Calculated properties

Q: What does r2SCAN give for Ga substituting for Hg in Cd3HgS3Se [R3m] (1 in 4)?
A: The calculated largest spacing between adjacent energy levels near the Fermi level is 0.615 eV and the calculated HOMO-LUMO energy gap ΔEHL is 0.000 eV.

Q: What does PBEsol give for a neutral Ga vacancy (VGa) (next to 4 As) in Ga4As3Sb [Pmm2] (relative to the pure elements, supercell of 32 atoms) (remark: doubtful)?
A: The ΔEf is 3.05 eV.

Task: estimate the rMS-RPBEl result for MgYPdAu [F-43m] (remark: doubtful: it includes the strain energy of another functional's geometry).
Answer: E_form -0.81 eV/atom

Task: estimate the HSE06 result for Nb substituting for Al in AgAlO2 [P63/mmc] (1 in 8).
Answer: calculated HOMO-LUMO energy gap ΔEHL 1.249 eV